First-principles data

formula, space group, system, functional, remark, result
In2GaAlSb4, Pm, "neutral V_Sb (site 7 of 8), 32-site supercell, all Δμ = 0 relative to the elemental phases", LDA, doubtful: it includes the strain energy of another functional's geometry, formation energy 2.47 eV
Sr6Pt2Pd, P-31m, "(10-10) surface, 12.7 Å film", r2SCAN, doubtful, DOS within ~0.2 eV of E_F 0.411 states/eV per atom
Ir4Cu, I4/m, "(101)-oriented surface, 12.8 Å slab", PBEsol, -, vacuum work function 4.97 eV
Zr2Ta3WC6, P-3m1, -, PBEsol, -, DOS within ~0.4 eV of E_F 0.312 states/eV per atom